Calculated properties

product-side complex on the gas-phase ligand-exchange pathway from NbCl5 + Zn(C2H5)2 to Nb(C2H5)Cl4 + Zn(C2H5)Cl, calculated as a singlet by ωB97X-D3(BJ) → Cl-Zn Mayer bond order (longer additional bond between the two reactants) 0.31, total Hirshfeld charge on the first reactant's atoms -0.12 e